{"formula": "hexagonal LaPtCu4", "sg": "#187", "xc": "r2SCAN", "Fermi-level DOS including spin-orbit effects [per eV per atom]": 0.43, "cohesive energy Ec including the spin-orbit interaction [eV per atom]": 4.47}
{"formula": "La2Pd4Sn3Ge", "sg": "P-4m2", "xc": "r2SCAN", "abs. cross section per particle volume (small sphere in water, 400–700 nm) [μm²/μm³]": 25, "abs. cross section per particle volume (small sphere in water, 700–1350 nm) [μm²/μm³]": 6.9}
{"formula": "hexagonal Ca3InO", "sg": "#194", "xc": "r2SCAN", "average Bader volume per Ca atom [Å3]": 15.4, "average Bader volume per In atom [Å3]": 58.1, "average Bader volume per O atom [Å3]": 15.3}
{"formula": "BaPuBr6", "sg": "R-3", "xc": "r2SCAN+U", "Ba 5p electron count per atom (filled states)": 6.0, "barycentre of the filled part of the Ba 5p band referenced to the valence band edge Ev [eV]": -11.48, "Pu 6d electron count per atom (filled states)": 2.3, "Pu 5f electron count per atom (filled states)": 4.9, "barycentre of the filled part of the Pu 5f band referenced to the valence band edge Ev [eV]": -1.71, "Br 4p electron count per atom (filled states)": 5.4}